Computed values

With HSE, we obtain for Ba2PtCuSb2 in P-6m2 a lowest optical phonon frequency at Γ (imaginary shown as negative) of 45.64 1/cm.
Calculations on SnPd in Pnma with PET-OMat-S (machine-learned potential) yield a polycrystalline shear modulus in the Voigt-Reuss-Hill approximation of 30.69 GPa, an aggregate Young's modulus Y (VRH) of 82.93 GPa, a Poisson's ratio (Hill) of 0.351, a longitudinal sound speed in the polycrystalline material of 3.776 km/s, a vt (polycrystal) of 1.808 km/s and an elastic Debye temperature θD of 223.3 K.
Calculations on VMoCu14 in Imm2 with r²SCAN yield a density of 8.935 g/cm3, a mean nearest-neighbour distance of 2.546 Å, an a-axis lattice constant of 5.135 Å, a b of 8.401 Å, a c-axis length of 8.931 Å and an average nearest-neighbor distance at the 12-coordinate Cu site of 2.572 Å.
With rev-vdW-DF2, we obtain for Bi2Sb2STe5 in R3m (-1% uniaxial strain along [11-20]) an energy relative to the unstrained structure of 0.508 meV/atom and a uniaxial stress (tension positive) of -0.507 GPa.
Calculations on Au3NbS3Se in R3m (on the lattice of Ag3NbS3Se) with r²SCAN yield a directionally averaged hole effective mass (harmonic mean) of 0.616 m0, a polycrystalline shear modulus in the Voigt-Reuss-Hill approximation of 17.55 GPa, an aggregate Young's modulus Y (VRH) of 43.39 GPa, an elastic constant C11 of 50.05 GPa and an elastic constant C12 of 14.75 GPa.
Calculations on BaRh3Sn2 in P6/mmm (-1% biaxial strain parallel to (11-20)) with HSE yield a theoretical band gap of 0.0 eV.
Calculations on Mn2Au3 in I4/mmm with MACE-MPA-0 (machine-learned potential) yield a K0 of 114 GPa.
Calculations on Fe2Co3Ge in P-3m1 with SCAN yield a density of electronic states g(E) within roughly 0.2 eV on either side of the Fermi level of 0.270 states/eV per atom, a spin polarization around the Fermi energy of 12.30 % and a largest local magnetic moment (spin contribution) of 3.068 μB.
Calculations on AuAgS4 in P2/c with r²SCAN yield a directionally averaged hole effective mass (harmonic mean) of 0.529 m0.
With r2SCAN+D3(BJ), we obtain for C6H4Br2O2Se in Pc (at 2 GPa) a CBM effective mass of 1.01 m0.
With r²SCAN, we obtain for LaAuGa6 in P4/mmm (+3% biaxial strain parallel to (001)) a volume of 20 A^3/atom.
With r²SCAN, we obtain for Hf6PtSn in P-3 a density of 14.07 g/cm3, a mean nearest-neighbour distance of 2.793 Å, an a-axis lattice constant of 7.720 Å and a c-axis length of 9.499 Å.
With PET-OMat-S+D3(BJ) (machine-learned potential), we obtain for TlKS in Pnma a polycrystalline shear modulus in the Voigt-Reuss-Hill approximation of 7.48 GPa, an aggregate Young's modulus Y (VRH) of 19.14 GPa, a Poisson's ratio (Hill) of 0.280, a longitudinal sound speed in the polycrystalline material of 2.164 km/s, a vt (polycrystal) of 1.197 km/s and an elastic Debye temperature θD of 128.9 K.
With SCAN, we obtain for SrMgIn2Ga2 in P-3m1 (remark: doubtful: it includes the strain energy of another functional's geometry) a formation energy from the elements of -0.4 eV per atom.
Calculations on Sc2AuGa3 in P3m1 (under +5.4% shear between [0001] and [11-20]) with HSE yield a density of electronic states g(E) within roughly 0.2 eV on either side of the Fermi level of 0.175 states/eV per atom.
With r2SCAN0, we obtain for Mg2Cd2ZnSe5 in Imm2 a theoretical band gap of 3.3 eV.
With WC, we obtain for MnCr6Al6 in Immm a density of electronic states g(E) within roughly 0.4 eV on either side of the Fermi level of 0.821 states/eV per atom and a largest local magnetic moment (spin contribution) of 3.414 μB.
Calculations on BaPd2S4 in P21/m with GGA-PBEsol yield a directionally averaged hole effective mass (harmonic mean) of 1.166 m0.
Calculations on CoNi5 in C2/m (-2% biaxial strain parallel to (001)) with PBEsol+DMFT yield a largest lasting magnetic moment of any d shell in the paramagnetic regime of 1.201 μB, a max. d-shell μ_inst of 1.722 μB and a mass enhancement m*/m of 2.362.
With HSE06+D3, we obtain for Ga4Te2SeS in Pm a shortest bond length from S to its first coordination sphere of 2.344 Å and a distance from sulfur to the furthest atom in its first coordination sphere of 2.401 Å.
With r²SCAN, we obtain for Tl2MnFCl3 in Immm (remark: not the ground state) a directionally averaged hole effective mass (harmonic mean) of 0.890 m0 and a largest local magnetic moment (spin contribution) of 4.316 μB.
With DFT-LDA, we obtain for Sr2TcO4 in I4/mmm a volume of 13 A^3/atom.
With r2SCAN+rVV10, we obtain for cassiterite (tin dioxide) a theoretical minimum direct band gap of 1.671 eV. As measured, it has a band gap of 3.5 eV (approximate).
Calculations on Cr5Ni3 in Cmmm with r²SCAN yield a volume of 11 A^3/atom.
Calculations on Cs2MnF4 (cesium tetrafluoromanganate(II)) in I4/mmm with r2SCAN+rVV10 yield a formation energy from the elements of -3.0 eV per atom.
Calculations on Mn2PtPd in Pmmm with PET-OMat-S (machine-learned potential) (remark: not the ground state) yield a K0 of 121 GPa.
With PET-OMAD-S (machine-learned potential), we obtain for Hf2V3Rh in R-3m (+1% biaxial strain in the (0001) plane, other dimensions held) an energy relative to the unstrained structure of 3.231 meV/atom and a mean biaxial stress (tension positive) of 3.170 GPa.
Calculations on CoNi2Ge4 in C2/m with optPBE-vdW (remark: doubtful: it includes the strain energy of another functional's geometry) yield a formation energy from the elements of -0.1 eV per atom.
With GGA-PBEsol, we obtain for Ga2AlNAs2 in P-3m1 a theoretical band gap of 0.0 eV.
Calculations on CaScPb6 in P4/mmm (at the lattice parameters of CaScIn6) with N12 yield a density of electronic states g(E) within roughly 0.2 eV on either side of the Fermi level of 0.514 states/eV per atom.
With HSE06+D3(BJ), we obtain for GeS (germanium monosulfide) in Pmma (remark: doubtful: it includes the strain energy of another functional's geometry) a formation energy from the elements of -0.3 eV per atom. In the lab, GeS (Pnma) shows a formation enthalpy of -69 kJ/mol, or -0.358 eV/atom (298 K).
Calculations on RuAu4Cu3 in Pmmm with GGA-PBEsol yield a density of electronic states g(E) within roughly 0.2 eV on either side of the Fermi level of 0.430 states/eV per atom.